CaMnSnO4 in Imma (at 300 K) was studied in r2SCAN+U, where its median mean free path of heat-carrying phonons equals 41 nm, its median v_g of heat-carrying phonons equals 3.3 km/s and its τ_median of heat-conducting phonons equals 11 ps. Within DFT (r2SCAN), the yttrium aluminum nitride YAl₂N₃ in Cmc2₁, #36 is found to have a calculated E_g of 2.64 eV.